Computed values

CrIr (P4/mmm) by DFT (LDA) (remark: doubtful: it includes the strain energy of another functional's geometry) => formation energy -0.16 eV per atom
La2Cu4P3 (I-4m2) by HISS+SOC => density of states within about 0.2 eV of the Fermi level 0.303 states/eV per atom
C2H6Mg (P2_1/c) by rVV10 => mean electron effective mass 0.47 electron masses
Ca2Nb2SnGe (Cmcm), -1% strain applied along the [010] axis by DFT (r2SCAN) => lattice constant a 5.845 Å, lattice constant b 16.44 Å, lattice constant c 5.841 Å, density 5.411 g/cm³, mean distance to the nearest neighbour 2.901 Å, shortest distance from Sn to its first shell of neighbours 2.925 Å